{"compound": "La₅Cu₄GaAl₁₅", "space_group": "I4mm", "method": "DFT-r2SCAN", "bulk modulus K [GPa]": 84}